Compound, Case, Functional, Remark, ⁷¹Ga QCC (C_Q) [MHz]
In-Ga-O in the amorphous phase (In:Ga at. ratio 1:5), "Ga atom (bonded to 4 O at 1.82 to 1.89 Å) (the 4th highest in coupling of 5 such), undefected host, quenched structure no. 6", r2SCAN with semicore states, such values missed their lab check; a learned potential made the glass, -16.9
Ga-Zn-O in the amorphous phase (Ga:Zn at. ratio 5:1), "Ga atom (bonded to 4 O; 2.50 Å from the defect) at an O vacancy (charge +2; the missing O was bonded to 2 Ga and 1 Zn; nearest metals Ga at 1.8 Å, Zn at 2.4 Å, Ga at 2.5 Å, Ga at 3.2 Å and Ga at 3.5 Å)", HSE06 on r2SCAN geometries, such values missed their lab check; a learned potential made the glass, -23.1
Ga-Zn-O in the amorphous phase (Ga:Zn at. ratio 2:1), "Ga atom (bonded to 4 O; 3.91 Å from the defect) at an O vacancy (charge 0; the missing O was bonded to 2 Ga and 1 Zn; nearest metals Ga at 1.7 Å, Zn at 1.7 Å, Ga at 2.4 Å, Ga at 3.2 Å and Ga at 3.5 Å)", LAK on r2SCAN geometries, such values missed their lab check; a learned potential made the glass, 24.1
In-Ga-O in the amorphous phase (In:Ga at. ratio 1:2), "Ga atom (bonded to 4 O at 1.80 to 1.89 Å), undefected host, quenched structure no. 4", LAK on r2SCAN geometries, "such values missed their lab check; a learned potential made the glass; the sign means little, as η is near 1", 18.9